Computed values

crystal & space group & functional & computed bandgap difference (lowest direct − fundamental, DD-RSH-CAM) [eV] \\
\hline
tetragonal RbNaIn2Te4 & I422 & DD-RSH-CAM with spin-orbit coupling & 0.35 \\